Computed values

With PET-MAD-S 1.6 (machine-learned potential), we obtain for Pt$_{3}$Cd (space group #221) (in the unit cell of Pt$_{3}$In) (remark: without LO-TO splitting) a highest phonon wavenumber at q = 0 (without LO–TO splitting) of 182 cm^-1.
Calculations on In$_{4}$GaP$_{4}$As (space group #44) (in the unit cell of In$_{4}$GaP$_{4}$Sb) with GFN1-xTB (tight binding) (remark: without LO-TO splitting) yield a highest phonon wavenumber at q = 0 (without LO–TO splitting) of 336 cm^-1.
Calculations on LaAlB$_{2}$O$_{6}$ (space group #148) with PBEsol yield a wavenumber of the lowest-lying optical phonon at the Brillouin zone centre (negative if imaginary) of 104.6 cm^-1, an ε$_{∞}$ (isotropic average) of 3.516, a direction-averaged n(0) of 1.875 and an optical anisotropy Δn (n$_{e}$ − n$_{o}$) of -0.088.
With r2SCAN, we obtain for In$_{2}$Ga$_{2}$SbAs$_{3}$ (space group #160) (remark: without LO-TO splitting) a highest phonon wavenumber at q = 0 (without LO–TO splitting) of 256 cm^-1.
Calculations on Al7P2As2Sb3 (space group R3m) with PBE0 yield a calculated band gap of 1.8 eV.
With HSE06, we obtain for Ti$_{4}$AuAsN$_{2}$ (space group #187) a calculated band gap of 0.0 eV.
Calculations on In$_{4}$GaSb$_{3}$Te$_{3}$ (space group #25) with HLE16 (remark: doubtful: the gap is so narrow that the bands may be crossed or inverted) yield a calculated band gap of 0.0 eV.
With r2SCAN+SOC, we obtain for NaAg$_{2}$GaCl$_{6}$ (space group #146) (in the unit cell of NaAg$_{2}$InCl$_{6}$) a calculated band gap of 2.4 eV.